DFT results

| formula | symmetry | system | theory | remark | RMS atomic displacement from lattice sites [angstrom] | peak principal strain w.r.t. the perfect crystal of equal volume, any cell, error up to 2 percentage points [%] |
|---|---|---|---|---|---|---|
| tetragonal Al3Ti | I4/mmm | random substitution of aluminum by titanium, D022 structure, 6.2 per 100 lattice sites (8% of the Al sites), ferromagnetic starting moments | PBEsol | relaxed without spin | 0.04 | 1.1 |
| hexagonal Ru | P63/mmc | random substitution of ruthenium by niobium, 12.0 defects per 100 lattice sites | PBEsol | - | 0.06 | 0.4 |